First-principles data

Crystal, System, Theory, Remark, Result
RuAl(110) (clean surface), "C atom (bonded to O and 2 C) of intact adsorbed phenol, adsorbed at a surface density of 1.00 × 10¹⁴ per cm²", PBEsol ΔSCF on r2SCAN+rVV10 geometries, "its lab check passed, but had no case like this", "E_B(C 1s) (E_F = 0, calibrated to one experimental line) 285.87 eV"
hydroxylated (0001) slab of wurtzite ZnO (bridging OH: 5.6 nm⁻²), "C atom (bonded to 3 H and N; C-N 1.47 Å; one of 2 alike) of intact adsorbed HfCp(NMe2)3, adsorbed at a surface density of 0.92 × 10¹⁴ per cm²", PBEsol ΔSCF on r2SCAN+rVV10 geometries, "its lab check passed, but had no case like this; the slab has an unscreened polarization field; partly dissociated, with a bond stretched by over 18%; the slab's own field lowers the top's lines by roughly 0.2 eV against the substrate's; a bond of the surface opens", "C 1s binding energy (referenced to the vacuum level of the adsorbate-free surface, calibrated to one measured line) 288.23 eV"